We ran r2SCAN+rVV10 on the Au(111)/Si-terminated caesium chloride-type RuSi(111) interface and found that its work of separation is 2.50 J m⁻², its adhesion work (no more than twice the surface energy of the metal) is 2.45 J m⁻² and its separation between the metal and substrate slabs is 1.80 angstrom.
When a film of Zr2Ni(101) (I4/mcm) on LaBO3(101) (Pnma) is calculated with r2SCAN+rVV10, the shortest distance across the interface is 2.16 angstrom and the interface dipole potential is 1.72 eV.
When a film of Ge2Sb2Te5(0001) (P-3m1) on SrN2O6(111) (Pa-3) is calculated with r2SCAN+rVV10, the work of separation is 0.17 J m⁻², the shortest distance across the interface is 3.30 angstrom and the interface dipole potential is -0.42 eV.
When amorphous BGaO3 on GaN is calculated with dielectric-dependent PBE0 (remark: a learned potential made the glass), the theoretical band-gap energy of the gate insulator is 6.940 eV.
When the Ag(111)/Ti-terminated orthorhombic perovskite-type CaTiO3(010) interface is calculated with r2SCAN+rVV10 with HSE06 band edges, the Schottky barrier to the conduction band is 0.41 eV.
We ran r2SCAN+rVV10 on a film of MoTe2(001) (P21/m) on AuI(001) (P42/ncm) (remark: this method failed a lab check: work of separation) and found that its work of separation is 0.24 J m⁻².
We ran HSE06 hybrid DFT on Mo substituting for Co at the CoSi2(001)/Si(001) interface with a half monolayer of Co (1.69×10¹⁴ per cm²) (remark: another sort of site lies lower; the contact is strongly strained; a lone dopant may differ; an idealized interface; the same calculation in r2SCAN failed its lab check) and found that its segregation energy E_seg from the CoSi2 interior is -0.44 eV.
When the Ru(0001)/orthorhombic perovskite-type CaZrO3(001) interface is calculated with r2SCAN+rVV10 with HSE06 band edges, the Schottky barrier to the conduction band is 1.90 eV.
We ran r2SCAN+rVV10 on the Y(0001)/C(110) (diamond type) interface (remark: this method failed its lab check) and found that its work of separation is 4.77 J m⁻², its adhesion work (no more than twice the surface energy of the metal) is 2.42 J m⁻² and its contact angle (CA) is 0 degrees.
When the V(110)/orthorhombic perovskite-type LaScO3(100) interface is calculated with r2SCAN+rVV10, the separation between the metal and substrate slabs is 1.41 angstrom.
When largely disordered AlZr/a-ZrO2 is calculated with r2SCAN with HSE06 band edges (remark: a learned potential made the glass; doubtful), the Schottky barrier to the valence band is 4.273 eV.
We ran r2SCAN+rVV10 on a film of YSb(100) (Fm-3m) on RuAl2(111) (Fddd) (remark: this method failed a lab check: work of separation) and found that its work of separation is 1.30 J m⁻².